MnHg4Te5 (No. 82) was studied in r²SCAN+rVV10, where its magnetization M equals 0.0 Bohr magnetons per atom.
MnCrO4H (No. 6) was studied in r²SCAN+U, where its magnetization M equals 0.0 Bohr magnetons per atom.
Within r²SCAN, GaAu2Ca (No. 63) is found to have a magnetization M of 0.0 Bohr magnetons per atom.
Within r²SCAN+rVV10, CuCsTeSe2 (No. 15) is found to have a magnetization M of 0.0 Bohr magnetons per atom.
Hg4LaBa (No. 191) was studied in r²SCAN, where its magnetization M equals 0.0 Bohr magnetons per atom.
Within HSEsol, HgRa2Se2 (No. 129) is found to have a magnetization M of 0.0 Bohr magnetons per atom.
Within r²SCAN, AlRh4Ti2Ge (No. 129) is found to have a magnetization M of 0.0 Bohr magnetons per atom.
Within r²SCAN, Tc2TiBa3O9 (No. 164) is found to have a magnetization M of 0.0 Bohr magnetons per atom.
SnSe (No. 36) was studied in r²SCAN+rVV10, where its magnetization M equals 0.0 Bohr magnetons per atom.
Within r²SCAN, Fe2Rb3S4 (No. 11) is found to have a magnetization M of 0.0 Bohr magnetons per atom.
Within r²SCAN+U, KLaBiFeO6 (P21) is found to have a magnetization M of 0.0 Bohr magnetons per atom.
Within r²SCAN+D4, Si2H2S3 (P-421c) is found to have a magnetization M of 0.0 Bohr magnetons per atom.
Within r²SCAN+U, Ni5Ba6O16 (No. 8) (remark: the magnetic order is undecided) is found to have a magnetization M of 0.1 Bohr magnetons per atom.
Within r²SCAN+rVV10, CuBa2TeO6 (No. 12) is found to have a magnetization M of 0.0 Bohr magnetons per atom.
Within r²SCAN, c-Hf3N4 is found to have a magnetization M of 0.0 Bohr magnetons per atom.
Within r²SCAN, Pd2CuK2O4 (No. 8) is found to have a magnetization M of 0.0 Bohr magnetons per atom.
Ga5MnZr (No. 123) was studied in r²SCAN, where its magnetization M equals 0.0 Bohr magnetons per atom.
PbSrO2 (No. 166) was studied in HSE, where its magnetization M equals 0.0 Bohr magnetons per atom.
Within r²SCAN+rVV10, RbNi2P2 (C2/c) is found to have a magnetization M of 0.0 Bohr magnetons per atom.
TlSbO3 (No. 227) was studied in r²SCAN, where its magnetization M equals 0.0 Bohr magnetons per atom.
Within r²SCAN+U, FeMnF5 (No. 150) is found to have a magnetization M of 0.0 Bohr magnetons per atom.
Cs4I3F (No. 119) was studied in r²SCAN+rVV10, where its magnetization M equals 0.0 Bohr magnetons per atom.
Within r²SCAN, Ir2Os2TaZr (No. 123) is found to have a magnetization M of 0.0 Bohr magnetons per atom.
Ca2Ir3Si (R-3m) was studied in r²SCAN, where its magnetization M equals 0.0 Bohr magnetons per atom.